1T-TiSe2 [P-3m1], sheet, 2 layers / PBE+rVV10L / density of states N(E) averaged over approximately E_F ± 0.2 eV: 0.271 states/eV per atom
Sn₂Zn₄SiGeO₁₂ [#146] / PBE / elastic modulus C33: 274.9 GPa / elastic modulus C44: 79.25 GPa / maximum phonon frequency at Γ (simulation cell): 702.4 cm⁻¹ / Hill-averaged Poisson ratio: 0.298 / polycrystalline longitudinal elastic wave velocity v_l: 6.974 km s⁻¹ / transverse elastic wave velocity in the polycrystal: 3.742 km s⁻¹
TiSi (titanium monosilicide), (110) film, thickness: approx. 7 Å / PBE / vacuum work function: 4.4 eV
SnSi₅C₆ [#156], neutral Li interstitial (Liᵢ), supercell of 48 atoms / HSE06 / calculated HOMO-LUMO gap: 0.000 eV